Simulation summary

[HSE06 ΔSCF on r2SCAN geometries] gallium nitride (GaN), Zn_Ga–B_Ga pair, charge -1, atom: B with 4 N at 1.59 to 1.70 Å, part of the defect (remark: such values missed their lab check, which had only other elements): B 1s core-level shift with respect to B_Ga in the 0 charge state = -0.52 eV
[HSE06 ΔSCF on r2SCAN+rVV10 geometries] bare (001) surface of monoclinic HfO₂, B atom (in BH4; bonded to 4 H, and to Hf of the surface) of reacted B2H6 (split into BH2 (on Hf and O) and BH4 (on Hf)), surface concentration Γ = 0.95 nm⁻² (remark: not checked against measurements; the surface is metastable, as it has a lower form; other products may be lower): B 1s CLS vs. the B site with 4 H and one B as bonded neighbors in gas-phase B₂H₆ = -2.53 eV
[HSE06 ΔSCF on r2SCAN+rVV10 geometries] Al₂O₃ (amorphous, bare surface), B atom (in BCl2; bonded to 2 Cl, and to 2 O of the surface) of reacted BCl3 (split into BCl2 (on Al and O) and Cl (on Al)), surface concentration Γ = 0.90 nm⁻² (remark: not checked against measurements; one small patch, and a learned potential made the glass; other products may be lower): B 1s XPS peak shift in binding energy, referenced to B with 3 bonded Cl neighbours in BCl₃ vapour = -0.77 eV